## thallium aluminum oxide TlAlO₃ in Pnma, temperature: 300, bands: hse06, carriers: electrons, doping: 19
phonons at Γ and the response to a field (r²SCAN) results
static permittivity, as AMSET was given it: 22.1
polar phonon's effective energy: 59 meV

## Cu₃AsS₃ in P2₁3, temperature: 300
Boltzmann equation in PET-MAD, on a structure that the potential relaxed and DFT didn't results
mean width of the phonons, as a share of their frequency, at 300 K by the Boltzmann equation in a learned potential: 12.85 %

## lanthanum titanium oxide La₂Ti₄O₁₁ in P6₃
DFT-r2SCAN results
volume: 11.5 Å³/atom

## nickel hafnium oxide NiHfO₃ in R-3
r²SCAN+U results
shear modulus: 77 GPa
Young's modulus: 203 GPa

## Ag2CdSiTe3S in Cm
r²SCAN+rVV10 results
shear modulus: 14 GPa
Young's modulus: 39 GPa

## PbGeTe₂ in R3m
DFT-HSE06 results
calculated least direct gap: 1.13 eV

## sodium tantalum selenide NaTaSe₂ in P6₃/mmc, temperature: 300, bands: hse06, carriers: holes, doping: 19
strained cells' levels (r²SCAN, without spin-orbit coupling) results
holes' deformation potential: 2.5 eV

## BaSr₂Ge₃O₉ in P-1, temperature: 300
Boltzmann equation in r²SCAN results
mean lattice thermal conductivity at 300 K by the Boltzmann equation in r2SCAN: 1.62 W/(m K)
lattice thermal conductivity in its worst direction at 300 K by the Boltzmann equation in r2SCAN: 1.38 W/(m K)
ratio of the best direction's lattice thermal conductivity to the worst's at 300 K by the Boltzmann equation in r2SCAN: 1.35
mean width of the phonons, as a share of their frequency, in r2SCAN at 300 K: 2.8 %
share of the lattice thermal conductivity that is tunnelling between modes in r2SCAN at 300 K: 22 %